Ni(Me-amd)2 adsorbed on Al/Ni-terminated NiAl(110) precovered with 5.5 C2H5 per nm², 1.64 nm² cell, Me-amd: N,N'-dimethylacetamidinate
functional: rev-vdW-DF2
remark: this method missed its lab check on clean surfaces; the layer rearranges into a lower form than its reference
chemisorption or physisorption energy (negative if bound): -0.78 eV

amorphous In-Zn oxide (In:Zn = 2:1), O atom (neighbours In at 2.07 Å (which has 4 O), In at 2.15 Å (6 O), In at 2.24 Å (6 O), In at 2.30 Å (6 O)), defect-free, quenched sample 3, 1 eV broadening, energy scale calibrated to ZnO's measured peak
functional: r²SCAN with half a core hole
remark: such values missed their lab check; a learned potential made the glass
oxygen K-edge XAS onset (0.25 Mb cross-section threshold): 531.17 eV
O K-edge XAS centroid (528–548 eV): 538.34 eV
energy of the 1st of 3 peaks in the oxygen K-edge X-ray absorption spectrum: 534.0 eV
energy of the 2nd of 3 maxima in the oxygen K-edge X-ray absorption spectrum: 538.5 eV
O K-edge absorption peak energy (3rd of 3 peaks): 540.5 eV